Ge-I, B_Ge-V_Ge pair, at the measured lattice, charge 0, spin 1/2, about Cs symmetry, nucleus: Ge with 3 Ge at 2.47 to 2.54 Å, 3.61 Å from the atom with the most spin, mean of 2 alike | HSE06 (remark: sensitive to the k-mesh; rough, as it's sensitive to the k-mesh; the isotropic part lacks core polarization) | principal ⁷³Ge hyperfine value (smallest in size): -32.5 MHz | principal ⁷³Ge hyperfine value (middle in size): -33.6 MHz | principal ⁷³Ge hyperfine value (largest in size): -36.5 MHz
zincblende Si0.5Ge0.5 (F-43m), B_i, an ordered alloy, charge 0, spin 1/2, about Cs symmetry, nucleus: Ge with 4 Si at 2.41 to 2.47 Å, 3.47 Å from the atom with the most spin | HSE06 (remark: this charge is never the stable one; the isotropic part lacks core polarization) | principal ⁷³Ge hyperfine value (smallest in size): -21.7 MHz | principal ⁷³Ge hyperfine value (middle in size): -23.5 MHz | principal ⁷³Ge hyperfine value (largest in size): -24.1 MHz
argutite (GeO2), Al_Ge, charge 0, spin 1/2, about Cs symmetry, nucleus: Ge with 6 O at 1.83 to 2.02 Å, 2.02 Å from the atom with the most spin | HSE06 (remark: the isotropic part lacks core polarization) | principal ⁷³Ge hyperfine value (smallest in size): 5.06 MHz | principal ⁷³Ge hyperfine value (middle in size): 5.20 MHz | principal ⁷³Ge hyperfine value (largest in size): 5.68 MHz
diamond cubic Si, Ge_Si-C_i pair, charge +1, spin 1/2, about Cs symmetry, nucleus: Ge with 4 Si at 2.41 to 2.50 Å, part of the defect, 3.81 Å from the atom with the most spin | HSE06 (remark: sensitive to the k-mesh; the isotropic part lacks core polarization) | principal ⁷³Ge hyperfine value (smallest in size): 0.89 MHz | principal ⁷³Ge hyperfine value (middle in size): 1.02 MHz | principal ⁷³Ge hyperfine value (largest in size): 1.04 MHz